Relaxed structures from a DFT study of C on N's site at the perfect basal screw dislocation in AlN (P63mc)

They can include metastable forms and reference structures, such as a clean host or a free molecule. Learned potentials proposed many of the starting structures, and made any amorphous part.

The defect in the perfect supercell (Al288CN287, charge -1), relaxed in r2SCAN:
576
Lattice="16.144 -14.9349 0 16.144 14.9349 0 0 0 12.4276" pbc="T T T"
N 17.9 -13.012 0
Al 14.345 -12.458 0
N 14.343 -10.556 0
N 19.731 -10.582 0
Al 12.551 -9.971 0
Al 17.942 -9.993 0
N 12.55 -8.071 0
N 17.937 -8.081 0
N 23.325 -8.069 0
Al 8.963 -7.481 0
Al 14.345 -7.484 0
Al 19.731 -7.497 0
N 8.966 -5.583 0
N 14.346 -5.583 0
N 19.731 -5.591 0
N 25.116 -5.583 0
Al 7.168 -4.988 0
Al 12.552 -4.994 0
Al 17.937 -5.003 0
Al 23.32 -5.001 0
N 7.172 -3.091 0
N 12.555 -3.094 0
N 17.937 -3.1 0
N 23.319 -3.099 0
N 28.699 -3.093 0
Al 3.587 -2.474 -0.001
Al 8.96 -2.498 0
Al 14.348 -2.508 0
Al 19.731 -2.513 0
Al 25.113 -2.508 0
C 3.587 -0.568 0
N 8.971 -0.6 0
N 14.351 -0.608 0
N 19.731 -0.612 0
N 25.11 -0.608 0
N 30.48 -0.6 0
Al 1.787 -0.002 0
Al 7.161 -0.015 0
Al 12.556 -0.017 0
Al 17.938 -0.022 0
Al 23.317 -0.021 0
Al 28.694 -0.014 0
N 7.179 1.892 0
N 12.56 1.883 0
N 17.938 1.877 0
N 23.316 1.879 0
N 28.691 1.887 0
Al 3.587 2.406 0
Al 8.969 2.473 0
Al 14.352 2.471 0
Al 19.731 2.467 0
Al 25.11 2.471 0
N 8.977 4.376 0
N 14.354 4.37 0
N 19.732 4.365 0
N 25.11 4.37 0
Al 7.181 4.964 0
Al 12.561 4.962 0
Al 17.938 4.958 0
Al 23.316 4.959 0
N 12.56 6.862 0
N 17.937 6.853 0
N 23.317 6.855 0
Al 19.732 7.447 0
Al 8.973 7.451 0
Al 14.355 7.452 0
N 19.732 9.336 0
N 14.353 9.35 0
Al 12.562 9.943 0
Al 17.938 9.938 0
N 17.922 11.813 0
Al 14.353 12.434 0
Al 20.627 -9.993 1.548
Al 17.047 12.443 1.544
N 15.231 -13.042 1.557
Al 17.032 -12.455 1.555
N 11.654 -10.56 1.554
N 17.032 -10.551 1.56
Al 15.242 -9.971 1.554
N 9.861 -8.073 1.554
N 15.241 -8.069 1.554
N 20.63 -8.08 1.553
Al 11.654 -7.482 1.554
Al 17.039 -7.492 1.552
Al 22.422 -7.491 1.553
N 6.281 -5.594 1.553
N 11.655 -5.582 1.554
N 17.038 -5.588 1.553
N 22.423 -5.588 1.554
Al 9.86 -4.991 1.553
Al 15.245 -4.999 1.553
Al 20.628 -5.003 1.553
Al 26.013 -4.995 1.553
N 4.492 -3.122 1.565
N 9.864 -3.092 1.553
N 15.246 -3.098 1.553
N 20.628 -3.1 1.553
N 26.01 -3.095 1.554
Al 6.266 -2.492 1.554
Al 11.656 -2.504 1.553
Al 17.04 -2.511 1.553
Al 22.422 -2.511 1.553
Al 27.805 -2.504 1.554
N 0.86 -0.597 1.566
N 6.308 -0.597 1.577
N 11.662 -0.604 1.554
N 17.041 -0.611 1.553
N 22.421 -0.611 1.554
N 27.797 -0.604 1.554
Al 4.488 -0.002 1.557
Al 9.864 -0.014 1.553
Al 15.248 -0.02 1.553
Al 20.627 -0.023 1.553
Al 26.006 -0.018 1.554
Al 31.379 -0.01 1.557
N 4.504 1.923 1.583
N 9.871 1.887 1.554
N 15.249 1.88 1.553
N 20.627 1.877 1.554
N 26.004 1.882 1.554
Al 6.285 2.48 1.559
Al 11.662 2.473 1.553
Al 17.042 2.468 1.553
Al 22.42 2.468 1.554
Al 27.799 2.474 1.554
N 6.29 4.385 1.554
N 11.666 4.374 1.554
N 17.043 4.367 1.554
N 22.421 4.366 1.554
Al 9.871 4.963 1.553
Al 15.25 4.96 1.553
Al 20.627 4.958 1.554
Al 26.005 4.963 1.554
N 9.871 6.864 1.554
N 15.249 6.858 1.554
N 20.628 6.853 1.555
Al 17.043 7.449 1.554
Al 22.42 7.449 1.553
Al 11.664 7.453 1.553
N 17.041 9.342 1.557
N 11.663 9.352 1.553
Al 15.253 9.945 1.553
Al 20.628 9.938 1.554
N 15.244 11.841 1.554
N 17.936 -13.042 3.107
Al 14.343 -12.459 3.109
N 14.342 -10.557 3.109
N 19.727 -10.55 3.114
Al 12.551 -9.971 3.108
Al 17.935 -9.972 3.109
N 12.551 -8.071 3.107
N 17.935 -8.069 3.109
N 23.324 -8.069 3.109
Al 8.964 -7.482 3.107
Al 14.346 -7.484 3.107
Al 19.732 -7.492 3.105
N 8.967 -5.584 3.107
N 14.346 -5.583 3.107
N 19.731 -5.588 3.106
N 25.116 -5.583 3.107
Al 7.17 -4.99 3.105
Al 12.552 -4.994 3.107
Al 17.937 -5.002 3.106
Al 23.321 -4.999 3.106
N 7.177 -3.094 3.108
N 12.555 -3.094 3.106
N 17.937 -3.1 3.107
N 23.319 -3.098 3.107
N 28.7 -3.093 3.108
Al 3.594 -2.492 3.097
Al 8.965 -2.5 3.107
Al 14.349 -2.508 3.106
Al 19.731 -2.512 3.106
Al 25.113 -2.508 3.107
N 3.595 -0.597 3.14
N 8.982 -0.601 3.113
N 14.352 -0.608 3.107
N 19.731 -0.612 3.107
N 25.11 -0.608 3.108
N 30.48 -0.601 3.112
Al 1.802 -0.015 3.094
Al 7.185 -0.009 3.113
Al 12.558 -0.016 3.106
Al 17.938 -0.022 3.107
Al 23.317 -0.021 3.107
Al 28.694 -0.014 3.109
N 7.189 1.894 3.114
N 12.561 1.884 3.107
N 17.938 1.877 3.107
N 23.316 1.879 3.107
N 28.691 1.887 3.109
Al 3.59 2.481 3.112
Al 8.975 2.477 3.109
Al 14.353 2.471 3.107
Al 19.731 2.468 3.107
Al 25.109 2.471 3.107
N 8.977 4.378 3.108
N 14.354 4.371 3.107
N 19.732 4.366 3.108
N 25.109 4.37 3.107
Al 7.18 4.965 3.107
Al 12.561 4.963 3.107
Al 17.939 4.959 3.107
Al 23.316 4.96 3.107
N 12.561 6.863 3.107
N 17.938 6.854 3.108
N 23.317 6.857 3.108
Al 19.731 7.449 3.108
Al 8.973 7.451 3.107
Al 14.355 7.454 3.107
N 19.73 9.341 3.11
N 14.353 9.352 3.107
Al 12.561 9.943 3.107
Al 17.941 9.948 3.104
N 17.939 11.845 3.104
Al 14.353 12.435 3.106
N 15.242 -13.046 4.66
Al 17.041 -12.462 4.658
N 11.653 -10.561 4.661
N 17.036 -10.558 4.662
Al 15.244 -9.973 4.661
Al 20.629 -9.97 4.661
N 9.861 -8.073 4.661
N 15.243 -8.071 4.661
N 20.631 -8.068 4.662
Al 11.654 -7.482 4.66
Al 17.038 -7.485 4.66
Al 22.424 -7.485 4.661
N 6.277 -5.586 4.66
N 11.656 -5.583 4.66
N 17.038 -5.584 4.661
N 22.424 -5.584 4.661
Al 9.861 -4.992 4.66
Al 15.244 -4.997 4.66
Al 20.628 -5 4.66
Al 26.013 -4.995 4.66
N 4.486 -3.093 4.662
N 9.867 -3.093 4.661
N 15.246 -3.096 4.66
N 20.628 -3.099 4.66
N 26.01 -3.095 4.661
Al 6.277 -2.499 4.659
Al 11.658 -2.504 4.66
Al 17.04 -2.511 4.66
Al 22.422 -2.511 4.66
Al 27.805 -2.504 4.66
N 0.896 -0.597 4.66
N 6.287 -0.599 4.666
N 11.667 -0.605 4.662
N 17.042 -0.611 4.66
N 22.42 -0.61 4.66
N 27.797 -0.604 4.662
Al 4.489 -0.008 4.666
Al 9.873 -0.013 4.662
Al 15.249 -0.019 4.66
Al 20.627 -0.022 4.66
Al 26.006 -0.017 4.661
Al 31.393 -0.013 4.659
N 4.49 1.896 4.668
N 9.875 1.888 4.662
N 15.25 1.88 4.66
N 20.627 1.877 4.66
N 26.004 1.883 4.661
Al 6.281 2.478 4.661
Al 11.665 2.475 4.661
Al 17.043 2.469 4.66
Al 22.42 2.469 4.66
Al 27.798 2.474 4.662
N 6.282 4.381 4.661
N 11.666 4.375 4.661
N 17.043 4.368 4.661
N 22.42 4.367 4.661
Al 9.872 4.965 4.661
Al 15.251 4.963 4.66
Al 20.627 4.96 4.661
Al 26.005 4.963 4.661
N 9.872 6.865 4.661
N 15.25 6.861 4.66
N 20.628 6.856 4.661
Al 11.665 7.453 4.66
Al 17.044 7.455 4.66
Al 22.419 7.453 4.66
N 11.663 9.353 4.661
N 17.044 9.352 4.66
Al 15.252 9.946 4.659
Al 20.627 9.946 4.658
N 15.249 11.845 4.66
Al 17.047 12.439 4.656
N 17.937 -13.044 6.214
Al 14.348 -12.461 6.214
N 14.344 -10.559 6.214
N 19.73 -10.553 6.214
Al 12.552 -9.972 6.214
Al 17.936 -9.973 6.214
N 12.552 -8.072 6.214
N 17.936 -8.07 6.214
N 23.324 -8.069 6.214
Al 8.964 -7.482 6.214
Al 14.346 -7.484 6.214
Al 19.731 -7.486 6.214
N 8.966 -5.583 6.214
N 14.347 -5.584 6.214
N 19.73 -5.584 6.214
N 25.116 -5.583 6.214
Al 7.171 -4.99 6.214
Al 12.553 -4.994 6.214
Al 17.936 -4.998 6.214
Al 23.321 -4.997 6.214
N 7.177 -3.092 6.214
N 12.557 -3.095 6.214
N 17.937 -3.098 6.214
N 23.319 -3.097 6.214
N 28.702 -3.092 6.214
Al 3.591 -2.497 6.214
Al 8.967 -2.502 6.214
Al 14.35 -2.507 6.214
Al 19.731 -2.512 6.214
Al 25.113 -2.507 6.214
N 3.591 -0.599 6.214
N 8.977 -0.601 6.214
N 14.354 -0.608 6.214
N 19.731 -0.611 6.214
N 25.109 -0.608 6.214
N 30.492 -0.601 6.214
Al 1.797 -0.012 6.214
Al 7.181 -0.01 6.214
Al 12.561 -0.016 6.214
Al 17.938 -0.022 6.214
Al 23.316 -0.02 6.214
Al 28.7 -0.015 6.214
N 7.184 1.892 6.214
N 12.563 1.884 6.214
N 17.938 1.878 6.214
N 23.315 1.879 6.214
N 28.695 1.886 6.214
Al 3.589 2.479 6.214
Al 8.974 2.477 6.214
Al 14.355 2.472 6.214
Al 19.731 2.468 6.214
Al 25.108 2.472 6.214
N 8.975 4.378 6.214
N 14.355 4.372 6.214
N 19.731 4.367 6.214
N 25.108 4.371 6.214
Al 7.179 4.964 6.214
Al 12.562 4.964 6.214
Al 17.939 4.961 6.214
Al 23.315 4.961 6.214
N 12.562 6.864 6.214
N 17.939 6.859 6.214
N 23.316 6.859 6.214
Al 8.973 7.452 6.214
Al 14.356 7.455 6.214
Al 19.732 7.454 6.214
N 14.354 9.353 6.214
N 19.732 9.35 6.214
Al 12.562 9.943 6.214
Al 17.941 9.948 6.214
N 17.938 11.846 6.214
Al 14.355 12.435 6.214
N 15.242 -13.046 7.767
Al 17.041 -12.462 7.769
N 11.653 -10.561 7.767
N 17.036 -10.558 7.765
Al 15.244 -9.973 7.767
Al 20.629 -9.97 7.767
N 9.861 -8.073 7.767
N 15.243 -8.071 7.767
N 20.631 -8.068 7.766
Al 11.654 -7.482 7.767
Al 17.038 -7.485 7.767
Al 22.424 -7.485 7.767
N 6.277 -5.586 7.767
N 11.656 -5.583 7.767
N 17.038 -5.584 7.767
N 22.424 -5.584 7.767
Al 9.861 -4.992 7.768
Al 15.244 -4.997 7.767
Al 20.628 -5 7.768
Al 26.013 -4.995 7.767
N 4.486 -3.094 7.765
N 9.867 -3.093 7.767
N 15.246 -3.096 7.768
N 20.628 -3.099 7.768
N 26.01 -3.095 7.767
Al 6.277 -2.499 7.768
Al 11.658 -2.504 7.767
Al 17.04 -2.511 7.768
Al 22.422 -2.511 7.768
Al 27.805 -2.504 7.767
N 0.896 -0.597 7.767
N 6.287 -0.599 7.761
N 11.667 -0.605 7.766
N 17.042 -0.611 7.768
N 22.42 -0.61 7.767
N 27.797 -0.604 7.765
Al 4.489 -0.008 7.761
Al 9.873 -0.013 7.765
Al 15.249 -0.019 7.768
Al 20.627 -0.022 7.767
Al 26.006 -0.017 7.766
Al 31.393 -0.013 7.769
N 4.49 1.896 7.76
N 9.875 1.888 7.765
N 15.25 1.88 7.767
N 20.627 1.877 7.767
N 26.004 1.883 7.767
Al 6.282 2.478 7.767
Al 11.665 2.475 7.767
Al 17.043 2.469 7.767
Al 22.42 2.469 7.767
Al 27.798 2.474 7.766
N 6.282 4.381 7.766
N 11.666 4.375 7.767
N 17.043 4.368 7.767
N 22.42 4.367 7.767
Al 9.872 4.965 7.767
Al 15.251 4.963 7.767
Al 20.627 4.96 7.767
Al 26.005 4.963 7.767
N 9.872 6.865 7.767
N 15.25 6.861 7.767
N 20.628 6.856 7.766
Al 11.665 7.453 7.767
Al 17.044 7.455 7.768
Al 22.419 7.453 7.768
N 11.663 9.353 7.767
N 17.043 9.352 7.767
Al 15.252 9.946 7.768
Al 20.627 9.946 7.769
N 15.249 11.845 7.768
Al 17.047 12.439 7.771
N 17.936 -13.042 9.321
Al 14.343 -12.459 9.319
N 14.342 -10.557 9.319
N 19.727 -10.55 9.313
Al 12.551 -9.971 9.32
Al 17.935 -9.972 9.319
N 12.551 -8.071 9.321
N 17.935 -8.069 9.319
N 23.324 -8.069 9.319
Al 8.964 -7.482 9.321
Al 14.346 -7.484 9.321
Al 19.732 -7.492 9.323
N 8.967 -5.584 9.32
N 14.346 -5.583 9.32
N 19.731 -5.588 9.321
N 25.116 -5.583 9.321
Al 7.17 -4.99 9.323
Al 12.552 -4.994 9.321
Al 17.937 -5.002 9.322
Al 23.321 -4.999 9.321
N 7.177 -3.094 9.319
N 12.555 -3.094 9.321
N 17.937 -3.1 9.321
N 23.319 -3.098 9.321
N 28.7 -3.093 9.32
Al 3.594 -2.492 9.33
Al 8.965 -2.5 9.32
Al 14.349 -2.508 9.321
Al 19.731 -2.512 9.321
Al 25.113 -2.508 9.321
N 3.595 -0.597 9.288
N 8.982 -0.601 9.314
N 14.352 -0.608 9.321
N 19.731 -0.612 9.321
N 25.11 -0.608 9.32
N 30.48 -0.601 9.315
Al 1.801 -0.015 9.333
Al 7.186 -0.009 9.314
Al 12.558 -0.016 9.321
Al 17.938 -0.022 9.321
Al 23.317 -0.021 9.321
Al 28.694 -0.014 9.319
N 7.189 1.894 9.313
N 12.561 1.884 9.321
N 17.938 1.877 9.321
N 23.316 1.879 9.32
N 28.691 1.887 9.319
Al 3.59 2.481 9.315
Al 8.975 2.477 9.319
Al 14.353 2.471 9.321
Al 19.731 2.468 9.321
Al 25.109 2.471 9.32
N 8.977 4.378 9.319
N 14.354 4.371 9.32
N 19.732 4.366 9.32
N 25.109 4.37 9.32
Al 7.18 4.965 9.32
Al 12.561 4.963 9.321
Al 17.939 4.959 9.32
Al 23.316 4.96 9.32
N 12.561 6.863 9.32
N 17.938 6.854 9.319
N 23.317 6.857 9.32
Al 19.731 7.449 9.32
Al 8.973 7.451 9.321
Al 14.355 7.454 9.321
N 19.73 9.341 9.317
N 14.353 9.352 9.32
Al 12.561 9.943 9.321
Al 17.941 9.948 9.324
N 17.939 11.845 9.323
Al 14.353 12.435 9.322
N 4.504 1.923 10.844
N 15.231 -13.042 10.87
Al 17.032 -12.455 10.873
N 11.654 -10.56 10.874
N 17.032 -10.551 10.867
Al 15.242 -9.971 10.873
Al 20.627 -9.993 10.879
N 9.861 -8.073 10.874
N 15.241 -8.069 10.874
N 20.63 -8.08 10.875
Al 11.654 -7.482 10.874
Al 17.039 -7.492 10.876
Al 22.422 -7.491 10.874
N 6.281 -5.594 10.874
N 11.655 -5.582 10.874
N 17.038 -5.588 10.875
N 22.423 -5.588 10.874
Al 9.86 -4.991 10.875
Al 15.245 -4.999 10.874
Al 20.628 -5.003 10.875
Al 26.013 -4.995 10.874
N 4.492 -3.122 10.861
N 9.864 -3.092 10.875
N 15.246 -3.098 10.874
N 20.628 -3.1 10.874
N 26.01 -3.095 10.874
Al 6.266 -2.492 10.873
Al 11.656 -2.504 10.874
Al 17.04 -2.511 10.874
Al 22.422 -2.511 10.874
Al 27.805 -2.504 10.874
N 0.86 -0.597 10.862
N 6.308 -0.597 10.851
N 11.662 -0.604 10.874
N 17.041 -0.611 10.874
N 22.421 -0.611 10.874
N 27.797 -0.604 10.873
Al 4.488 -0.002 10.87
Al 9.864 -0.014 10.874
Al 15.248 -0.02 10.874
Al 20.627 -0.023 10.874
Al 26.006 -0.018 10.874
Al 31.379 -0.01 10.87
N 9.871 1.888 10.873
N 15.249 1.88 10.874
N 20.627 1.877 10.874
N 26.004 1.882 10.874
Al 6.285 2.481 10.869
Al 11.662 2.473 10.874
Al 17.042 2.468 10.874
Al 22.42 2.468 10.874
Al 27.799 2.474 10.874
N 6.29 4.385 10.873
N 11.666 4.374 10.874
N 17.043 4.367 10.874
N 22.421 4.366 10.874
Al 9.871 4.963 10.874
Al 15.25 4.96 10.874
Al 20.627 4.958 10.874
Al 26.005 4.963 10.874
N 9.871 6.864 10.874
N 15.249 6.858 10.874
N 20.628 6.853 10.873
Al 17.043 7.449 10.873
Al 22.42 7.449 10.874
Al 11.664 7.453 10.874
N 17.041 9.342 10.87
N 11.663 9.352 10.874
Al 15.253 9.945 10.875
Al 20.628 9.937 10.873
N 15.244 11.841 10.873
Al 17.047 12.443 10.884
